First-principles data

the dissociation of adsorbed CH<sub>2</sub>C(O)O into adsorbed CHC(O)O and H on Rh(211) was studied in harmonic transition-state theory on r2SCAN+rVV10//rev-vdW-DF2 (remark: the same calculation in rev-vdW-DF2 missed its lab check on barriers; the slab's lower magnetic state isn't used), where its decadic logarithm of the forward rate coefficient in s⁻¹ at 200 °C equals 6.9, its decadic logarithm of the forward rate coefficient in s⁻¹ at 300 °C equals 8.0, its decadic logarithm of the forward rate coefficient in s⁻¹ at 400 °C equals 8.8 and its log10 of the reverse rate constant in s⁻¹ at 300 °C, per site at unit coverages equals 6.3. the Langmuir–Hinshelwood step MoO<sub>2</sub>Br<sub>2</sub>* + H* → MoO<sub>2</sub>Br* + HBr* on the (110) surface of Mo precovered with 5.3 H per nm² (cell cross-section 1.12 nm^2) was studied in harmonic transition-state theory on optB88-vdW//rev-vdW-DF2 (remark: the same calculation in rev-vdW-DF2 missed its lab check on clean surfaces' barriers; it may split as it lands; no saddle, and the path may rise further; may be too fast, as any rise to the separated fragments isn't counted), where its log10 of the forward reaction rate per site in s⁻¹ at unit coverages and 200 °C equals -12.4, its log10 of the forward reaction rate per site in s⁻¹ at unit coverages and 300 °C equals -7.8 and its log10 of the forward reaction rate per site in s⁻¹ at unit coverages and 400 °C equals -4.5. the elementary step CH<sub>2</sub>C(O)CHCO* + O* → CHC(O)CHCO* + OH* on Ru(10-11) was studied in harmonic transition-state theory on RPBE//rev-vdW-DF2, where its log10 of the forward reaction rate per site in s⁻¹ at unit coverages and 200 °C equals -4.4, its log10 of the forward reaction rate per site in s⁻¹ at unit coverages and 300 °C equals -1.4, its log10 of the forward reaction rate per site in s⁻¹ at unit coverages and 400 °C equals 0.8 and its log10 of the reverse rate constant in s⁻¹ at 300 °C, per site at unit coverages equals 4.4. Within harmonic transition-state theory on optB88-vdW//rev-vdW-DF2, SiH<sub>2</sub>I(ads) → SiHI(ads) + H(ads) on TiSi(210) (Si termination, b < c < a setting) (remark: the same calculation in rev-vdW-DF2 missed its lab check on barriers) is found to have a decadic logarithm of the forward rate coefficient in s⁻¹ at 200 °C of 8.3, a decadic logarithm of the forward rate coefficient in s⁻¹ at 300 °C of 9.1, a decadic logarithm of the forward rate coefficient in s⁻¹ at 400 °C of 9.6 and a log10 of the reverse rate constant in s⁻¹ at 300 °C, per site at unit coverages of 10.1. Within harmonic transition-state theory on r2SCAN+rVV10//rev-vdW-DF2, the reaction Ir(CH<sub>2</sub>CHCH<sub>2</sub>)* + H* → Ir* + CH<sub>3</sub>CHCH<sub>2</sub>* on Ir(111) (remark: the same calculation in rev-vdW-DF2 missed its lab check on barriers; the saddle is only one stage's, and another may be higher; DFT didn't follow the whole path) is found to have a log10 of the forward reaction rate per site in s⁻¹ at unit coverages and 200 °C of -7.1, a log10 of the forward reaction rate per site in s⁻¹ at unit coverages and 300 °C of -3.8, a log10 of the forward reaction rate per site in s⁻¹ at unit coverages and 400 °C of -1.5 and a log10 of the reverse rate constant in s⁻¹ at 300 °C, per site at unit coverages of 7.0. MoO<sub>2</sub>Br<sub>2</sub>* + SiI<sub>3</sub>* -> MoO<sub>2</sub>Br* + SiBrI<sub>3</sub>* on Si-terminated tetragonal MoSi<sub>2</sub> (112) was studied in harmonic transition-state theory on optB88-vdW//rev-vdW-DF2 (remark: the same calculation in rev-vdW-DF2 missed its lab check on barriers; further bonds break past the saddle), where its log10 of the forward reaction rate per site in s⁻¹ at unit coverages and 200 °C equals 7.1, its log10 of the forward reaction rate per site in s⁻¹ at unit coverages and 300 °C equals 8.2 and its log10 of the forward reaction rate per site in s⁻¹ at unit coverages and 400 °C equals 9.0. Within harmonic transition-state theory on RPBE//rev-vdW-DF2, the elementary step CH<sub>3</sub>CH<sub>2</sub>CHC* + * → CH<sub>3</sub>CHCHC* + H* on Al<sub>3</sub>Ti(110) with Al termination is found to have a decadic logarithm of the forward rate coefficient in s⁻¹ at 200 °C of 2.3, a decadic logarithm of the forward rate coefficient in s⁻¹ at 300 °C of 4.3, a decadic logarithm of the forward rate coefficient in s⁻¹ at 400 °C of 5.7 and a log10 of the reverse rate constant in s⁻¹ at 300 °C, per site at unit coverages of 7.7. the reaction Ti(CH3CH(CH3)O)* → Ti* + CH3CH(CH3)O* on Si-terminated C49-TiSi2(021) (axes a < c < b) was studied in harmonic transition-state theory on optB88-vdW//rev-vdW-DF2 (remark: the same calculation in rev-vdW-DF2 missed its lab check on barriers; the saddle has no imaginary mode on a rigid slab), where its decadic logarithm of the forward rate coefficient in s⁻¹ at 200 °C equals -4.9, its decadic logarithm of the forward rate coefficient in s⁻¹ at 300 °C equals -2.0, its decadic logarithm of the forward rate coefficient in s⁻¹ at 400 °C equals 0.1 and its log10 of the reverse rate constant in s⁻¹ at 300 °C, per site at unit coverages equals 2.9.